Within r²SCAN ΔSCF on r²SCAN+rVV10 geometries, a C atom (in C8H13Pt; bonded to H, 2 C and Pt; one of 4 alike) of the adsorbed product of the step Pt(MeCp)Me3 → Pt(MeCp)Me2* + Me* on clean Rh(111) surface (adsorption density 1.01 nm⁻²) (remark: its lab check passed, but had no case like this; the product may have lower forms; a charge-transfer final state, so the main line may lie higher) is found to have a C 1s binding energy (referenced to the Fermi level, calibrated to one measured line) of 284.23 eV. Within r²SCAN ΔSCF on r²SCAN+rVV10 geometries, a C atom (bonded to 3 H and N; one of 8 alike) of intact adsorbed Hf(NMe2)4 on aminated m-HfO2(001) (3.8 μ-NH2 nm⁻², 3.8 μ-OH nm⁻²) (adsorption density 0.95 nm⁻²) (remark: its lab check passed, but had no case like this; the surface is metastable, as it has a lower form; at best metastable, as a reacted form is lower) is found to have a binding energy Eb of the carbon 1s level with respect to the vacuum level of the surface without adsorbates (calibrated to one measured line) of 289.46 eV. A C atom (in a molecule with no bond to the surface; bonded to 2 H, O and C) of intact adsorbed BuOH on β-Si3N4 (0001) with surface densities of 6.0 nm⁻² for NH2 and 6.0 nm⁻² for NH (adsorption density 0.67 nm⁻²) was studied in r²SCAN ΔSCF on r²SCAN+rVV10 geometries (remark: its lab check passed, but had no case like this), where its binding energy Eb of the carbon 1s level with respect to the vacuum level of the surface without adsorbates (calibrated to one measured line) equals 290.49 eV. A C atom (bonded to 3 H and O; one of 3 alike) of intact adsorbed SiMe(OMe)3 on bare Cu(111) (coverage 1.14 per nm²) was studied in RPBE ΔSCF on r²SCAN+rVV10 geometries (remark: its lab check passed, but had no case like this), where its C 1s binding energy (referenced to the Fermi level, calibrated to one measured line) equals 286.66 eV. A C atom (bonded to H and 2 C, and to Ru of the surface; one of 4 alike) of intact adsorbed (benzene)(1,3-cyclohexadiene)ruthenium on clean RuAl(110) (adsorption density 1.00 nm⁻²) was studied in PBEsol ΔSCF on r²SCAN+rVV10 geometries (remark: its lab check passed, but had no case like this; partly dissociated, with a bond stretched by over 18%; at best metastable, as a reacted form is lower), where its C 1s binding energy (referenced to the Fermi level, calibrated to one measured line) equals 284.08 eV. Within r²SCAN ΔSCF on r²SCAN+rVV10 geometries, a C atom (bonded to H, 2 C and Ru; one of 4 alike) of intact adsorbed (2,4-dimethylpentadienyl)(ethylcyclopentadienyl)ruthenium on clean W(110) surface (adsorption density 0.88 nm⁻²) (remark: its lab check passed, but had no case like this; partly dissociated, with a bond stretched by over 18%; a charge-transfer final state, so the main line may lie higher) is found to have a C 1s binding energy (referenced to the Fermi level, calibrated to one measured line) of 284.51 eV. A C atom (in C5H5MgO3; bonded to H, 2 C and Mg) of the adsorbed product of the step O-Mg(C5H5)* + O3 → O-Mg(C5H5O3)* (earlier: MgCp2 binds at O-H and loses Cp as CpH) on hydroxylated MgO(111), with 13.1 bridging OH per nm² (coverage 1.09 per nm²) was studied in PBEsol ΔSCF on r²SCAN+rVV10 geometries (remark: its lab check passed, but had no case like this; the product may have lower forms), where its binding energy Eb of the carbon 1s level with respect to the vacuum level of the surface without adsorbates (calibrated to one measured line) equals 286.78 eV. A C atom (in C2H6N; bonded to 3 H and N; one of 2 alike) of reacted ZrCp(NMe2)3 (split into C9H17FN2Zr (with F from the slab, on F) and C2H6N (on Si)) on Si(100)-(2×1):F with F–Si–Si–F dimers (adsorption density 0.85 nm⁻²) was studied in HSE06 ΔSCF on r²SCAN+rVV10 geometries (remark: its lab check passed, but had no case like this; other products may be lower), where its binding energy Eb of the carbon 1s level with respect to the vacuum level of the surface without adsorbates (calibrated to one measured line) equals 291.03 eV. Within PBEsol ΔSCF on r²SCAN+rVV10 geometries, a C atom (in C7H12HfNO; bonded to H, 2 C and Hf; one of 5 alike) of the adsorbed product of the step O-Hf(C5H5)(NMe2)2* + H2O → O-Hf(C5H5)(NMe2)(OH)* + HNMe2 (earlier: HfCp(NMe2)3 binds at O-H and loses NMe2 as HNMe2) on hydroxylated (001) surface of monoclinic ZrO2 with 7.5 bridging OH groups per nm² (adsorption density 0.93 nm⁻²) (remark: its lab check passed, but had no case like this; the product may have lower forms) is found to have a binding energy Eb of the carbon 1s level with respect to the vacuum level of the surface without adsorbates (calibrated to one measured line) of 289.69 eV. A C atom (in a molecule with no bond to the surface; bonded to 3 H and C) of intact adsorbed HexSH on H_fcc/Ru(0001) at θ_H = 1 (adsorption density 0.99 nm⁻²) was studied in r²SCAN ΔSCF on r²SCAN+rVV10 geometries (remark: its lab check passed, but had no case like this; the hole is probably overscreened in this small cell), where its C 1s binding energy (referenced to the Fermi level, calibrated to one measured line) equals 284.19 eV. A C atom (in a molecule with no bond to the surface; bonded to O and Ru; one of 2 alike) of intact adsorbed RuCpEt(CO)2 on (101) face of alpha-cristobalite SiO2 carrying 4.9 hydroxyls per square nanometre as single silanols (adsorption density 0.61 nm⁻²) was studied in HSE06 ΔSCF on r²SCAN+rVV10 geometries (remark: its lab check passed, but had no case like this), where its binding energy Eb of the carbon 1s level with respect to the vacuum level of the surface without adsorbates (calibrated to one measured line) equals 293.36 eV. A C atom (bonded to 3 H and Al; one of 2 alike) of intact adsorbed AlHMe2 on clean TiN(100) (adsorption density 0.86 nm⁻²) was studied in RPBE ΔSCF on r²SCAN+rVV10 geometries (remark: its lab check passed, but had no case like this; the hole is probably overscreened in this small cell), where its C 1s binding energy (referenced to the Fermi level, calibrated to one measured line) equals 284.58 eV. A C atom (in C11H19O2Ti; bonded to 3 H and C; 2.1 Å above the adsorbate-free surface's top heavy atom; one of 2 alike) of the adsorbed product of the step O-Ti(C5Me5)(OMe)2* + H2O → O-Ti(C5Me5)(OH)(OMe)* + MeOH (earlier: Ti(C5Me5)(OMe)3 binds at O-H and loses OMe as MeOH) on surface-hydroxylated anatase TiO2(001) (4.7 OH_t/nm²) (adsorption density 0.78 nm⁻²) was studied in PBEsol ΔSCF on r²SCAN+rVV10 geometries (remark: its lab check passed, but had no case like this; the real surface's full reconstruction is left out; the product may have lower forms), where its binding energy Eb of the carbon 1s level with respect to the vacuum level of the surface without adsorbates (calibrated to one measured line) equals 290.42 eV. Within r²SCAN ΔSCF on r²SCAN+rVV10 geometries, a C atom (in C9H15Pt; bonded to H, 2 C and Pt, and to Pt of the surface; one of 2 alike) of the adsorbed product of the step Pt(MeCp)Me3 → C9H15Pt* + H* (Pt(MeCp)Me3 dissociates at a C-H bond of the ring's methyl) on bare Pt(111) (coverage 0.94 per nm²) (remark: its lab check passed, but had no case like this; the program warned about the relaxation's electronic state; the product may have lower forms) is found to have a C 1s binding energy (referenced to the Fermi level, calibrated to one measured line) of 284.47 eV. Within HSE06 ΔSCF on r²SCAN+rVV10 geometries, a C atom (bonded to 2 H and C, and to Al of the surface) of intact adsorbed AlEt3 on clean AlN(10-10) (adsorption density 1.08 nm⁻²) (remark: its lab check passed, but had no case like this; partly dissociated, with a bond stretched by over 18%; at best metastable, as a reacted form is lower) is found to have a binding energy Eb of the carbon 1s level with respect to the vacuum level of the surface without adsorbates (calibrated to one measured line) of 289.24 eV. A C atom (bonded to 3 H and N; one of 8 alike) of intact adsorbed Hf(NMe2)4 on clean Pd(111) surface (adsorption density 0.95 nm⁻²) was studied in PBEsol ΔSCF on r²SCAN+rVV10 geometries (remark: its lab check passed, but had no case like this), where its C 1s binding energy (referenced to the Fermi level, calibrated to one measured line) equals 284.73 eV.